DFT results

We ran DFT-r2SCAN on SrW6S8 (R-3) and found that its volume is 19.3 Å³/atom.
We ran DFT-r2SCAN on tetragonal PtCo₂Hf₅ (I4/mcm) and found that its net moment is 0.00 μB/atom.
When RbNaI2 (R-3m) is calculated with r2SCAN+rVV10 shifted to the HSE06 gap, the refractive index at 589 nm (across c) is 1.81 and the refractive index at 589 nm (along c) is 1.82.
We ran DFT-r2SCAN on the 119Sn Mössbauer spectrum of hexagonal SnGaTi₄C₂ (P6̄m2) and found that its isomer shift against CaSnO3 or SnO2 (Sn) is 2.04 mm/s, its quadrupole splitting (Sn) is 2.47 mm/s, its field gradient Vzz (Sn) is -29.8 ×10²¹ V/m² and its field gradient's asymmetry (Sn) is 0.00.